## V6RhSn (Pm-3)
r²SCAN results
density of states at the Fermi level with spin-orbit coupling: 0.89 per eV per atom

## C8H16HgMnN12S8 (I-4)
r2SCAN+rVV10 results
average volume of mercury atoms by Bader partitioning: 21.4 Å3
average volume of manganese atoms by Bader partitioning: 12.0 Å3
average volume of carbon atoms by Bader partitioning: 8.7 Å3
average volume of nitrogen atoms by Bader partitioning: 17.3 Å3
average volume of hydrogen atoms by Bader partitioning: 3.2 Å3
average volume of sulfur atoms by Bader partitioning: 29.5 Å3

## CuNiFe4O8 (C2/m)
r2SCAN+U results
site-projected magnetic moment of Cu: 0.62 μ_B
site-projected magnetic moment of Ni: 1.65 μ_B

## Y2MoMnSi2C (Cm)
r²SCAN results
Mn quadrupolar coupling magnitude: 25.2 MHz
highest Mn NQR frequency: 6.89 MHz
Vzz at the C nucleus: -2.78 ×10²¹ V/m²
ηQ(C): 0.44